We ran DFT-PBEsol on the (100) NiTi surface (space group #11) (8.4 Å thick film) and found that its density of states within about 0.2 eV of the Fermi level is 0.984 states/eV per atom.
When the (101) surface of CaScAu4 (space group P4/mmm) (13.3 Å film) is calculated with HISS, the density of states within about 0.2 eV of the Fermi level is 0.399 states/eV per atom.
We ran DFT (LDA) on Sc₄Pt₂AuAg (space group #166) and found that its density of states within about 0.2 eV of the Fermi level is 0.747 states/eV per atom.
When the (010) Cu₇Zn₂Ga₂ surface (space group #44) (5.4 Å thick film) is calculated with DFT (LDA) (remark: doubtful), the density of states within about 0.2 eV of the Fermi level is 0.414 states/eV per atom.
When the (101̄0) Y₃FeAl₃Sn₂ surface (space group #189) (6.2 Å thick film) is calculated with hybrid DFT (HSE06), the density of states within about 0.2 eV of the Fermi level is 0.520 states/eV per atom.
When the (110) Heusler ZrPd₂In surface (4.6 Å thick film) is calculated with MS-PBEl, the density of states within about 0.2 eV of the Fermi level is 0.731 states/eV per atom.
When the (010) Ti₂AgAl₃ surface (space group #65) (12.4 Å thick film) is calculated with hybrid DFT (HSE06), the density of states within about 0.2 eV of the Fermi level is 0.397 states/eV per atom.
When the (010) La₅CoAu₂ surface (space group #55) (12.4 Å thick film) is calculated with DFT (r2SCAN), the density of states within about 0.2 eV of the Fermi level is 0.943 states/eV per atom.
We ran DFT-PBEsol on Sc₄RuZnGa₂ (space group #166) and found that its density of states within about 0.2 eV of the Fermi level is 0.482 states/eV per atom, its shear modulus (Hill average) is 48.07 GPa, its Young's modulus (Hill average) is 124.8 GPa, its elastic constant C11 is 185.0 GPa, its elastic constant C12 is 72.51 GPa and its elastic constant C13 is 49.02 GPa.
When Zr6CO2 (space group P-31m) is calculated with hybrid DFT (HSE06), the density of states within about 0.2 eV of the Fermi level is 0.586 states/eV per atom.
When the (100) Hf₄Fe surface (space group #87) (3.8 Å thick film) is calculated with hybrid DFT (HSE06), the density of states within about 0.2 eV of the Fermi level is 0.651 states/eV per atom, the spin polarisation near the Fermi level is -2.22 % and the largest spin moment on one atom is 3.137 μB.
When the (100) surface of Ca₂CuO₃ (dicalcium cuprate) (space group #71) (8.1 Å thick film) is calculated with DFT (r2SCAN), the density of states within about 0.2 eV of the Fermi level is 0.233 states/eV per atom.
When LaNiCuAl₂ (space group #129) is calculated with hybrid DFT (HSE06), the density of states within about 0.2 eV of the Fermi level is 0.626 states/eV per atom.
When the (100) Sc₂Pt₅Zn surface (space group #55) (13.9 Å thick film) is calculated with DFT-PBEsol, the density of states within about 0.2 eV of the Fermi level is 0.322 states/eV per atom.
When Ti₂VMoC₄ (space group #160) is calculated with r2SCAN+SOC, the density of states within about 0.2 eV of the Fermi level is 0.439 states/eV per atom.
We ran DFT (LDA) on TaCo2B4 (space group Immm) and found that its density of states within about 0.2 eV of the Fermi level is 0.297 states/eV per atom.
We ran BEEF-vdW on the (110) surface of AgCu5 (space group P4/mmm) (5.6 Å film) and found that its density of states within about 0.2 eV of the Fermi level is 0.368 states/eV per atom.
When the (101) surface of MgLa2Cu2 (space group P4/mbm) (7.0 Å film) is calculated with hybrid DFT (HSE06), the density of states within about 0.2 eV of the Fermi level is 0.692 states/eV per atom.
When a (100) film of FePd2Cu (about 8 Å thick ({110} on the underlying tetragonal axes), with Ni for the outermost Cu) is calculated with DFT-PBEsol, the density of states within about 0.2 eV of the Fermi level is 0.961 states/eV per atom, the spin polarisation near the Fermi level is -62.32 % and the largest spin moment on one atom is 3.317 μB.
When a (101) film of Ti2Pd (about 12 Å thick) is calculated with DFT (r2SCAN), the density of states within about 0.2 eV of the Fermi level is 0.901 states/eV per atom.
When Hf₂RuRh (space group #225) is calculated with DFT-PBEsol, the density of states within about 0.2 eV of the Fermi level is 0.741 states/eV per atom and the mean Fermi velocity is 4.104 10⁵ m/s.
We ran DFT-PBEsol on the (001) Nb₂W₈Mo surface (space group #12) (6.8 Å thick film) and found that its density of states within about 0.2 eV of the Fermi level is 0.968 states/eV per atom.
We ran DFT (r2SCAN) on AuInBi (space group #186) and found that its density of states within about 0.2 eV of the Fermi level is 0.459 states/eV per atom.
When the (100) surface of Ba3Sr2Ca (space group Cmmm) (9.9 Å film) is calculated with DFT (r2SCAN) (remark: doubtful), the density of states within about 0.2 eV of the Fermi level is 1.390 states/eV per atom.